We ran r2SCAN with a full core hole on an O atom (neighbours Ga at 1.86 Å (which has 4 O), In at 2.09 Å (5 O), In at 2.21 Å (6 O)) in a-InGaZnO4 at a low density of 4.75 g/cm³ (pristine, quenched model 8, 1 eV broadening, energies calibrated against the measured ZnO peak) (remark: such values missed their lab check; a learned potential made the glass) and found that its O K-edge absorption onset at a cross section of 0.25 Mb is 531.42 eV, its absorption-weighted mean photon energy ⟨E⟩ at the O K edge from 528 to 548 eV is 538.14 eV, its O K-edge NEXAFS peak position (1st of 2) is 534.4 eV and its O K-edge NEXAFS peak energy (2nd peak out of 2) is 538.4 eV. When an O atom (neighbours Ga at 1.98 Å (which has 5 O), In at 2.08 Å (5 O), In at 2.16 Å (6 O)) in amorphous indium-gallium oxide (2:1 In:Ga) (pristine, quenched model 4, 1 eV broadening, energies calibrated against the measured ZnO peak) is calculated with LAK with a full core hole on r2SCAN geometries (remark: such values missed their lab check; a learned potential made the glass), the O K-edge absorption onset at a cross section of 0.25 Mb is 531.70 eV, the absorption-weighted mean photon energy ⟨E⟩ at the O K edge from 528 to 548 eV is 538.41 eV, the O K-edge NEXAFS peak position (1st of 2) is 534.2 eV and the O K-edge NEXAFS peak energy (2nd peak out of 2) is 539.2 eV.